First-principles data

Task: estimate the rev-vdW-DF2 result for the reaction Ru(tmm)(CO)3* → Ru(CO)3* + tmm* on Al-terminated RuAl(100) precovered with 16.1 H per nm² (1.61 nm² cell, tmm: trimethylenemethane) (remark: this method missed its lab check on clean surfaces' barriers; DFT didn't follow the whole path).
Answer: barrier height from the adsorbed reactant to the transition state 0.06 eV and TS energy vs. gas-phase reactant -2.15 eV

Q: What does RPBE//rev-vdW-DF2 give for the decomposition of adsorbed SiHCl3 to adsorbed SiCl3 and adsorbed H on silicon-terminated C54 TiSi2(111) with 10.3 preadsorbed chlorine atoms per square nanometer (1.36 nm² cell) (remark: the surface itself rearranges; the layer rearranges into a lower form than its reference; the layer has a lower arrangement that the search missed; the barrier may be too high, as the path starts above the reactants' lowest state; counts from the reactant's rearranged layer; the top may be too high, as its layer is in a higher form than the reactant's; may include a further rebuilding of the surface; a lower path, on which other bonds change too, may exist; the reactant is unbound in this method, so this means little)?
A: The barrier height from the adsorbed reactant to the transition state is 1.77 eV.